DFT results

According to SevenNet-0 (machine-learned potential), LaZn2Al2 (I4/mmm) has an enthalpy of formation of -0.5 eV atom⁻¹.